ZnO (P63mc), wurtzite structure, in shear on (10-10) along [0001], other stresses relaxed by r2SCAN (remark: past the first instability in r2SCAN) -> bond distance r_Zn–O (bond with the largest elongation, shear strain 31.5%) 2.060 Å, bond distance r_Zn–O (bond with the largest elongation, shear strain 32.6%) 2.072 Å, bond distance r_Zn–O (bond with the largest elongation, shear strain 35%) 2.123 Å